When a surface W atom (bonded to H and 10 W, and to C and Ga of the adsorbate; 0.1 Å above the adsorbate-free surface's top heavy atom) beside reacted GaMe3 (split into CH3Ga (on W) and 2 × CH3 (on W)) on bare W(110) (coverage 0.88 per nm²) is calculated with r²SCAN ΔSCF on r²SCAN+rVV10 geometries (remark: its lab check passed, but had no case like this; other products may be lower), the BE(W 4f7/2) relative to the Fermi edge with single-line experimental calibration is 31.34 eV, the W 4f7/2 binding energy shift relative to the substrate peak is -0.05 eV, the initial-state contribution to the W 4f7/2 core-level shift relative to the substrate peak is 0.12 eV and the W 4f7/2 core-level shift from the substrate line (final-state part only) is -0.17 eV.